At the DFT (r2SCAN) level, an O atom (bonded to 2 In and 1 Zn; 3.54 Å from the defect) at an O vacancy (charge 0; the missing O was bonded to 1 Ga and 3 Zn; nearest metals Zn at 1.7 Å, Ga at 1.8 Å, Zn at 2.2 Å, Zn at 3.3 Å and Zn at 3.5 Å) in low-density amorphous InGaZnO₄ (5.53 g/cm³) (remark: not checked against measurements; a learned potential made the glass; with the core hole its sign may differ) shows an initial-state chemical shift of the O 1s binding energy from its mean in the defect-free film of -0.39 eV and an initial-state O 1s core-level shift (CLS) from the same atom's binding energy in the pristine structure of -0.11 eV.